DFT results

Task: estimate the DFT-PBE result for KNaSbNbO6 (F-43m, No. 216).
Answer: formation energy -2.0 eV per atom

Task: estimate the PBE+D3(BJ) result for ordered Ga0.5Al0.5N (P4/mmm, No. 123) (remark: doubtful: it includes the strain energy of another functional's geometry).
Answer: formation energy -0.9 eV per atom

Q: What does DFT-PBEsol give for Hf4CP4 (I4/mmm, No. 139)?
A: The formation energy is -0.5 eV per atom.

Task: estimate the DFT-PBEsol result for Fe3Co2Ni3 (Pm, No. 6).
Answer: formation energy 0.0 eV per atom

Task: estimate the DFT (LDA) result for YTaCl8 (P2, No. 3).
Answer: formation energy -1.9 eV per atom

Q: What does DFT (r2SCAN) give for TiTaRu4Al2 (R-3m, No. 166) (remark: doubtful: it includes the strain energy of another functional's geometry)?
A: The formation energy is -0.8 eV per atom.

Q: What does DFT-PBEsol give for FeCo5 (P-6m2, No. 187)?
A: The formation energy is 0.0 eV per atom.

Task: estimate the PET-OMat-S (machine-learned potential) result for Nb3CN2 (Immm, No. 71).
Answer: formation energy -0.8 eV per atom

Q: What does PET-OMat-S (machine-learned potential) give for WCo2 (Fd-3m, No. 227)?
A: The formation energy is 0.0 eV per atom.

Experiment gives AgGaS2 (I-42d) a formation enthalpy of -302.8 kJ/mol (298 K, EMF).
Task: estimate the DFT-PBEsol result for tetragonal AgGaS2.
Answer: formation energy -0.5 eV per atom

Task: estimate the PET-OMAD-S (machine-learned potential) result for KIn2Ga2 (I4/mmm, No. 139).
Answer: formation energy -0.1 eV per atom

Q: What does PET-OMat-S (machine-learned potential) give for Cd4SeS2Te (Pm, No. 6)?
A: The formation energy is -0.6 eV per atom.